DFT results

formula & symmetry & functional & remark & formation enthalpy [eV atom⁻¹] \\
\hline
Hf2N & I41/amd & HSE06 hybrid DFT & doubtful: it includes the strain energy of another functional's geometry & -1.25 \\
monoclinic Ba2Cu2O3 & C2/m, No. 12 & DFT (PBEsol) & - & -1.70 \\
monoclinic AgBS2 & C2/c, No. 15 & r2SCAN+D3(BJ) & doubtful: it relaxed to a cell whose proportions differ from the given one's by over 8% & -0.36 \\
cubic MgTiRhTl & F-43m, No. 216 & LAK & - & -0.07 \\
GaSbTa2O8 & P2 & SCAN & doubtful: it includes the strain energy of another functional's geometry & -2.47 \\
orthorhombic GaBNAs & Amm2, No. 38 & optB88-vdW & - & -0.29 \\
antifluorite Mg2C & - & PBEsol+SOC & - & 0.23 \\
trigonal Cs2LiInF6 & P-3m1, No. 164 & r2SCAN meta-GGA & - & -2.99 \\